First-principles data

1. breithauptite (NiSb) (space group P63/mmc), +1% biaxial strain in the (0001) plane: PET-MAD-S 1.6 (machine-learned potential) energy relative to the unstrained cell 1.773 meV/atom, mean in-plane stress, positive in tension 1.663 GPa
2. monoclinic Sc4AlGaN6 (space group C2/m), +1.6% biaxial strain in the (001) plane: DFT (PBEsol) calculated band gap 0.58 eV